DFT results

Crystal	System	Theory	Remark	Result
hydrogen-terminated silicon (100)-(2×1) with one hydrogen atom at each end of every dimer	band of the scissor of CH2 bonded to two C (mixed with the antisymmetric deformation of CH3 bonded to C; one mode per cell) at the reacting site after the step Si-H* + Si(nPr)Cl3 → Si-Si(nPr)Cl2* + HCl, 1.2 nm² cell	DFT-PBEsol	not checked against measurements; the product may have lower forms; rough, from few k-points	I_IR per cell (in-plane, x + y) 26 km/mol
amorphous SiO2 with 4.1 OH per nm²	band of the N-C stretch of CH3 bonded to N (mixed with the C-C stretch of CH3 bonded to C; 2 modes per cell) at the reacting site after the step O-H* + O-Hf(NEtMe)3* → (O)2Hf(NEtMe)2* + HNEtMe (earlier: Hf(NEtMe)4 binds at O-H and loses NEtMe as HNEtMe), 1.5 nm² cell	r2SCAN+rVV10	not checked against measurements; one small patch, and a learned potential made the glass; the product may have lower forms	infrared band strength per cell for out-of-plane polarisation 110 km/mol
β-Si3N4(0001) (NH2: 6.0 nm⁻², NH: 6.0 nm⁻²)	band of the Si-N stretch of NH2 bonded to Si (mixed with the motion of the slab's own bonds; one mode per cell) at the reacting site after the step N-H* + HfCp(NMe2)3 → N-Hf(C5H5)(NMe2)2* + HNMe2, 1.5 nm² cell	DFT-PBEsol	not checked against measurements; the product may have lower forms	infrared band strength per cell for out-of-plane polarisation 6.7 km/mol